{"compound": "Pd2Ni2SeSTe2", "space_group": "P3m1", "system": "1 + 1 superlattice", "method": "PBE", "mass density [g/cm³]": 7.900, "average nearest-neighbor distance [angstrom]": 2.580, "unit cell dimension a [angstrom]": 3.908, "c lattice constant [angstrom]": 11.07, "average distance between Se and its 6 nearest neighbours [angstrom]": 2.644, "average distance between S and its 6 nearest neighbours [angstrom]": 2.617}
{"compound": "monoclinic Al4P2AsSb", "space_group": "Cm", "method": "PBEsol", "mass density [g/cm³]": 3.296, "average nearest-neighbor distance [angstrom]": 2.418, "unit cell dimension a [angstrom]": 13.37, "lattice constant b [angstrom]": 4.024, "c lattice constant [angstrom]": 6.971, "conventional unit-cell parameter β [°]": 100.0}
{"compound": "orthorhombic LaThZn4", "space_group": "Pmmm", "system": "m/n superlattice, m = 1, n = 1", "method": "r2SCAN", "mass density [g/cm³]": 7.963, "average nearest-neighbor distance [angstrom]": 2.810, "unit cell dimension a [angstrom]": 3.642, "lattice constant b [angstrom]": 4.569, "c lattice constant [angstrom]": 7.925, "average distance between Th and its 14 nearest neighbours [angstrom]": 3.257}
{"compound": "tetragonal Zn4SSeTe2", "space_group": "P4mm", "method": "PBE", "mass density [g/cm³]": 5.795, "average nearest-neighbor distance [angstrom]": 2.583, "unit cell dimension a [angstrom]": 3.835, "c lattice constant [angstrom]": 12.23, "average Zn nearest-neighbor distance [angstrom]": 2.539}
{"compound": "tetragonal MgCdO2", "space_group": "P-4m2", "method": "PBEsol", "mass density [g/cm³]": 5.027, "average nearest-neighbor distance [angstrom]": 2.038, "unit cell dimension a [angstrom]": 3.383, "c lattice constant [angstrom]": 4.870, "average distance between Mg and its 4 nearest neighbours [angstrom]": 1.986}
{"compound": "GdYO3", "space_group": "P3m1", "method": "PBEsol", "mass density [g/cm³]": 7.203, "average nearest-neighbor distance [angstrom]": 2.278, "unit cell dimension a [angstrom]": 3.671, "c lattice constant [angstrom]": 5.809, "average distance between Y and its 7 nearest neighbours [angstrom]": 2.366}
{"compound": "orthorhombic Cd2ZnSe2Te", "space_group": "Imm2", "method": "PBE", "mass density [g/cm³]": 5.370, "average nearest-neighbor distance [angstrom]": 2.636, "unit cell dimension a [angstrom]": 4.354, "lattice constant b [angstrom]": 4.388, "c lattice constant [angstrom]": 18.64, "average distance between Se and its 4 nearest neighbours [angstrom]": 2.653}
{"compound": "trigonal Pb4MnFeSe4Te2", "space_group": "P3m1", "system": "m/n superlattice, m = 2, n = 2", "method": "PBEsol", "mass density [g/cm³]": 8.039, "average nearest-neighbor distance [angstrom]": 2.878, "unit cell dimension a [angstrom]": 4.154, "c lattice constant [angstrom]": 41.76, "average distance between Mn and its 6 nearest neighbours [angstrom]": 2.799, "average distance between Fe and its 6 nearest neighbours [angstrom]": 2.743}
{"compound": "orthorhombic Al2AsP", "space_group": "Pmmn", "system": "m/n superlattice, m = 4, n = 4", "method": "PBE", "mass density [g/cm³]": 3.800, "average nearest-neighbor distance [angstrom]": 2.545, "unit cell dimension a [angstrom]": 3.638, "lattice constant b [angstrom]": 5.189, "c lattice constant [angstrom]": 14.80, "average distance between P and its 6 nearest neighbours [angstrom]": 2.546}
{"compound": "monoclinic CaCdCl4", "space_group": "C2/m", "method": "PBE+D3(BJ)", "mass density [g/cm³]": 3.131, "average nearest-neighbor distance [angstrom]": 2.670, "unit cell dimension a [angstrom]": 11.71, "lattice constant b [angstrom]": 3.971, "c lattice constant [angstrom]": 6.845, "conventional unit-cell parameter β [°]": 101.3}
{"compound": "hexagonal TaAgS2", "space_group": "P63mc", "method": "PBE", "mass density [g/cm³]": 7.991, "average nearest-neighbor distance [angstrom]": 2.469, "unit cell dimension a [angstrom]": 3.349, "c lattice constant [angstrom]": 15.10, "average distance between Ag and its 4 nearest neighbours [angstrom]": 2.684}
{"compound": "orthorhombic SiGe", "space_group": "Pmma", "system": "m/n superlattice, m = 2, n = 2", "method": "r2SCAN", "mass density [g/cm³]": 3.920, "average nearest-neighbor distance [angstrom]": 2.385, "unit cell dimension a [angstrom]": 3.922, "lattice constant b [angstrom]": 3.927, "c lattice constant [angstrom]": 5.541, "average distance between Ge and its 4 nearest neighbours [angstrom]": 2.420}